Calculated properties

r²SCAN+D3(BJ) gives the (11-20) surface of Mg5Zn in P-6m2 (7.8 Å film) a near-Fermi-level density of states (DOS, window half-width ≈ 0.2 eV) of 0.450 states/eV per atom.
HSE06 predicts that NiAg2Zn5 in I4/mmm has a near-Fermi-level density of states (DOS, window half-width ≈ 0.2 eV) of 0.227 states/eV per atom.
PBEsol gives HfNb3CN2 in Imm2 a near-Fermi-level density of states (DOS, window half-width ≈ 0.2 eV) of 0.440 states/eV per atom, an isotropic shear modulus μ (Hill approximation) of 152.1 GPa, a Hill Young's modulus EH of 383.7 GPa, a Hill-averaged Poisson ratio of 0.262, an aggregate compressional wave velocity VP of 6.996 km/s and a shear sound speed (polycrystalline) of 3.975 km/s.
WC gives the (110) facet of tetragonal Ba3 Ca2 Sr1 in P4/mmm (9.9 Å thick layer) a near-Fermi-level density of states (DOS, window half-width ≈ 0.2 eV) of 1.155 states/eV per atom.
r2SCAN gives the (010) facet of monoclinic La1 Ru1 Si2 in P2₁/m (10.2 Å thick layer) a near-Fermi-level density of states (DOS, window half-width ≈ 0.2 eV) of 0.447 states/eV per atom.
LDA predicts that the (010) facet of orthorhombic As1 In3 S2 in Immm (11.1 Å thick layer) (remark: doubtful) has a near-Fermi-level density of states (DOS, window half-width ≈ 0.2 eV) of 0.207 states/eV per atom.
HSE06 gives the (100) facet of tetragonal Au7 Ge2 In1 in I4/mmm (8.7 Å thick layer) a near-Fermi-level density of states (DOS, window half-width ≈ 0.2 eV) of 0.246 states/eV per atom.
HISS gives the (110) facet of tetragonal Ag4 Cu1 Zn5 in P4/mmm (6.3 Å thick layer) a near-Fermi-level density of states (DOS, window half-width ≈ 0.2 eV) of 0.265 states/eV per atom.
PBEsol gives hexagonal Au1 C2 Ti4 Zn1 in P-6m2 a near-Fermi-level density of states (DOS, window half-width ≈ 0.2 eV) of 0.722 states/eV per atom, an isotropic shear modulus μ (Hill approximation) of 74.24 GPa, a Hill Young's modulus EH of 191.4 GPa, an elastic stiffness constant C11 of 275.7 GPa, an elastic stiffness constant C12 of 117.1 GPa and an elastic stiffness constant C13 of 78.35 GPa.
r²SCAN-L predicts that monoclinic Sb2 Sc3 Te1 in C2/m has a near-Fermi-level density of states (DOS, window half-width ≈ 0.2 eV) of 0.417 states/eV per atom.
LDA gives the (100) facet of orthorhombic Au1 Pt1 in Cmmm (9.7 Å thick layer) (remark: doubtful) a near-Fermi-level density of states (DOS, window half-width ≈ 0.2 eV) of 0.742 states/eV per atom.
HSE06 gives hexagonal Al1 Cu2 Ti1 in P6₃/mmc a near-Fermi-level density of states (DOS, window half-width ≈ 0.2 eV) of 0.301 states/eV per atom.
r2SCAN gives the (010) facet of orthorhombic Ir1 La2 Mg4 Rh1 in Amm2 (10.4 Å thick layer) a near-Fermi-level density of states (DOS, window half-width ≈ 0.2 eV) of 0.588 states/eV per atom.
r2SCAN gives a (100) film of NbRh5 (about 8 Å thick) a near-Fermi-level density of states (DOS, window half-width ≈ 0.2 eV) of 1.266 states/eV per atom.
PBEsol predicts that the (010) facet of orthorhombic Al1 In2 N2 P1 in Imm2 (7.5 Å thick layer) has a near-Fermi-level density of states (DOS, window half-width ≈ 0.2 eV) of 0.311 states/eV per atom.
PBEsol gives the (101) facet of tetragonal Mo2 Ta3 W1 in P4/mmm (9.1 Å thick layer) a near-Fermi-level density of states (DOS, window half-width ≈ 0.2 eV) of 0.845 states/eV per atom.